- W2Mo2SSe7 [P3m1]: PBE+D3(BJ) energy of formation -0.65 eV/atom
- orthorhombic beryllium bromide [Ibam], [001] axis strained uniaxially by +3%: PBE+D3(BJ) calculated smallest direct gap 5.401 eV
- orthorhombic Ge<sub>2</sub>SSe [Pmm2]: PET-OMAD-S (machine-learned potential) volume 20.8 Å³/atom
- HfSn2S5Se, sheet, -2.4% biaxial strain in its plane: PBE0@PBE electron affinity 4.74 eV
- K2CdZnAs2 [P-6m2]: PET-MAD-S 1.6 (machine-learned potential) volume 28.1 Å³/atom
- CsZnAs3O6 [R3]: MACE-MPA-0 (machine-learned potential) energy of formation -1.45 eV/atom
- CsO [Immm], +1% uniaxial strain along [001]: WC calculated smallest direct gap 1.883 eV
- SrHfZn4Sb4 [P2/m]: GGA-PBEsol density 7.294 g/cm³, mean distance to the nearest neighbour 2.764 Å, lattice constant a 6.774 Å, lattice constant b 4.772 Å, lattice constant c 7.149 Å, β of the conventional cell 91.73 °
- Ti3TaIrCu5 [Amm2], at 8 GPa: GGA-PBEsol density of states within about 0.2 eV of the Fermi level 0.518 states/eV per atom
- orthorhombic Mn-Fe-Pt-Ni compound MnFePtNi [Cmmm]: GGA-PBEsol (remark: doubtful) lattice constant a 7.196 Å
- molybdenum ditelluride, ultrathin sheet, strained +1% along both in-plane axes: GGA-PBE electron affinity 3.94 eV
- trigonal Ge<sub>2</sub>Si [P3m1], uniaxial strain ∥ [11-20]: +2%, transverse dimensions constant: GFN1-xTB (tight binding) calculated band gap 0.00 eV